HfPt (P4/nmm) was studied in HSE06, where its frequency of the lowest Γ-point optical mode (negative values denote imaginary frequencies) equals 64.13 1/cm.
Within GGA-PBEsol, BSiAsN4 (R3) is found to have a harmonic mean of the directional hole effective masses of 1.265 m0, a Hill-averaged shear modulus G_H of 64.65 GPa, an E_VRH of 173.8 GPa, an elastic modulus C11 of 376.3 GPa and an elastic modulus C12 of 106.3 GPa.
Within GGA-PBEsol, InAl3As4 (R3m) is found to have a cell volume per atom of 24.1 A^3/atom.
AuAl (Pnma) was studied in LDA, where its computed bandgap energy equals 0.00 eV. Experimentally, AuAl (phase not stated) has a band gap of 0 eV (metallic, no gap).
InGaSTe (Pm) (under biaxial strain of +1% in the (001) plane) was studied in DSH, where its computed bandgap energy equals 1.52 eV.
Within GGA-PBEsol, SrCu4P2 (R-3m) (lattice parameters set to BaCu4P2 values) is found to have a frequency of the lowest Γ-point optical mode (negative values denote imaginary frequencies) of 70.01 1/cm.
CsTlSe (C2/m) was studied in AM05, where its computed direct band gap equals 1.629 eV.
Within BEEF-vdW, SrCa3Ag (Pm-3m) is found to have a Hill-averaged shear modulus G_H of 10.29 GPa, an E_VRH of 26.10 GPa, an elastic modulus C11 of 40.33 GPa, an elastic modulus C12 of 8.05 GPa, an elastic modulus C44 of 7.55 GPa and a Poisson's ratio (Hill) of 0.269.
AgCuNi2O4 (P-6m2) was studied in GGA-PBEsol, where its isotropic aggregate V_S equals 2.386 km s⁻¹ and its Debye characteristic temperature from elastic data equals 365.6 K.
Within HSE06, WPtCd (P4/nmm) ((001) plane strained biaxially by +3%, remaining dimensions unchanged) (remark: without LO-TO splitting) is found to have an ω_max(Γ) of 209 1/cm.
Within HSE06, HfTiMoCu (P4mm) is found to have a cell volume per atom of 16.5 A^3/atom.
Within r²SCAN+SOC, Lu4PAsBiSb (P2/m) (lattice parameters set to Sc4PAsBiSb values) is found to have a computed bandgap energy of 0.00 eV.